Formula, Symmetry, Functional, Result
InAuCu, #74, r2SCAN, electron occupation of the 5p subshell per indium atom 2.2; DOS-weighted average of E − EF over occupied In 5p states -3.98 eV
USc₂Mg₃N₆, #12, r2SCAN, computed min. direct gap 1.55 eV; computed Eg^SOC 1.40 eV